Within MACE-MPA-0 (machine-learned potential), K2Rb3AuO2Te in Pmm2 is found to have a B_0 of 23 GPa.
Within SevenNet-l3i5 (machine-learned potential), Ru3Ni2Al5 in P2/m is found to have a B_0 of 214 GPa.
Within rVV10, RhMn3Te8 in R-3m is found to have a B_0 of 33 GPa.
Pt₂PdNi₄ in R3m was studied in PET-OMat-S (machine-learned potential), where its B_0 equals 204 GPa.
Hf₄GaSnN₂ in P6̄m2 was studied in PET-OMAD-S (machine-learned potential), where its B_0 equals 150 GPa.
Within PET-OMat-S (machine-learned potential), Ca₄Fe₄P₄CN₃ in I4mm is found to have a B_0 of 127 GPa.
Within DFT-r2SCAN, SnSi2GeSe8 in C2 is found to have a B_0 of 20 GPa.
Within DFT-r2SCAN, NbW₂ in P2₁/m is found to have a B_0 of 267 GPa.
ordered Cd₀.₇₅Zn₀.₂₅S₀.₂₅Te₀.₅Se₀.₂₅ in Pm was studied in Stillinger-Weber (force field), where its B_0 equals 52 GPa.
Si₂CSn in Fmm2 was studied in PET-OMat-S (machine-learned potential), where its B_0 equals 93 GPa.
Ta₃V₃RhNi in R3 was studied in DFT-PBEsol, where its B_0 equals 225 GPa.
SnSiO4 in Pc was studied in SevenNet-0 (machine-learned potential), where its B_0 equals 20 GPa.
HfIrGe in P6₃mc was studied in PET-OMat-S (machine-learned potential), where its B_0 equals 156 GPa.
Mg₂Pt₃Pd₈ in P1̄ was studied in PET-MAD-S 1.6 (machine-learned potential), where its B_0 equals 158 GPa.
HfTa2TiSi2 in Pmc21 was studied in DFT-HSE06, where its B_0 equals 188 GPa.
Within HSE06+D3(BJ), AsSCl in P3m1 is found to have a B_0 of 34 GPa.